Hf5TiN5 in C2/m, neutral N vacancy defect (site 3 of 3), 33 atoms per supercell by HSE06 -> DOS within ~0.4 eV of EF 0.337 states/eV per atom
Mg2ZrNi9 in R-3m, Ti dopant on a Zr site, 1 out of 4 by PBEsol (remark: doubtful) -> spin polarisation of the electronic states near the Fermi level -9.59 %, total magnetic moment per cell 4.959 μ_B, largest local spin magnetic moment μ_spin 0.163 μ_B
Zr8MoWGe6 in I-42m by PET-OMat-S (machine-learned potential) -> bulk modulus 138 GPa
BiRhBr6, neutral Rh vacancy defect in a sheet, 32 atoms per supercell by r²SCAN -> vertical height h between the lowest and highest atoms 3.578 Å, mean outward NN displacement Δr around the defect 0.326 Å, maximum atomic displacement in the host lattice 0.464 Å
As2Se3 in C2/m, Ti substituting for As (3-fold site), 1 in 12 by HSE06 (remark: doubtful: it includes the strain energy of another functional's geometry) -> substitution energy E_sub -2.5 eV
KLaHfZrO6 in Cm by DD-RSH-CAM -> calculated electronic band gap 6.9 eV
CoNi2B in Cmcm, (110) surface, 5.2 Å film by r²SCAN -> magnetic moment 0.5 μ_B/atom
KReClF5 in I4mm by PBEsol -> formation energy from the elements -2.2 eV/atom
Fe6Ga2Al in C2/m, neutral Al-on-Ga antisite, 27-atom host supercell, chemical potentials taken from the elemental phases by r2SCAN+rVV10 (remark: doubtful: it includes the strain energy of another functional's geometry) -> E_form -0.2 eV
Cd3ZnS3Se in Cm, (010) surface, 4.1 Å film by HISS (remark: doubtful: it includes the strain energy of another functional's geometry) -> specific surface energy 0.3 J/m^2
(110)-oriented CoCu3Al4 surface in P4/mmm, 8.2 Å thick layer by HSE06 -> DOS within ~0.2 eV of EF 0.207 states/eV per atom, spin polarisation of the electronic states near the Fermi level -10.84 %, largest local spin magnetic moment μ_spin 1.597 μ_B
(110)-oriented TaMo10 surface in C2/m, 8.3 Å thick layer by HSE06 -> work function 4.0 eV